Computed values

CoAuSn4 (P4/mmm, No. 123) by PET-OMat-S (machine-learned potential) => cell volume per atom 23 A^3/atom
Ba3Ti2O6 (I4/mmm, No. 139), Sn_{Ti} defect, 1 in every 6 substituted by r²SCAN+SOC (remark: doubtful: it includes the strain energy of another functional's geometry) => ΔE_sub 3.4 eV
SrWO4 (C2/c, No. 15), Pb_{Sr} defect, 1 in every 4 substituted by HSE06 => computed maximum gap around the Fermi energy 5.471 eV, computed energy gap between occupied and unoccupied states 5.471 eV
Ta4Au (Fmmm) by PBEsol => cell volume per atom 17 A^3/atom
Ca2GaBi4 (I4/mmm, No. 139), Ca_{Bi}^{0} defect, 28 atoms per supercell by PBEsol => D(E) averaged from about 0.4 eV below to about 0.4 eV above E_F 0.408 states/eV per atom
Cu2CdGeS3Te (Cm, No. 8) by r²SCAN => cell volume per atom 22 A^3/atom
Sc2SbSe (P-6m2), (11-20) surface, 3.9 Å film by mBEEF (remark: doubtful: it includes the strain energy of another functional's geometry) => surface energy per unit area 0.6 J m⁻²
rhombohedral BiAlO3, Sb_{Al} defect, 1 in every 8 substituted by r²SCAN => ΔE_sub 7.8 eV